| compound | symmetry | system | functional | result |
|---|---|---|---|---|
| CuSe2 on Ge(111) | - | - | r2SCAN meta-GGA | interface energy 0.01 J m⁻² |
| AlO6TeY | P-31c | positive charge carriers (holes) | HSE06+SOC | peak thermoelectric power factor per relaxation time at 300 K 20 ×10¹⁰ W/(m K² s); peak thermoelectric power factor per relaxation time at 600 K 29 ×10¹⁰ W/(m K² s); peak thermoelectric power factor per relaxation time at 900 K 32 ×10¹⁰ W/(m K² s) |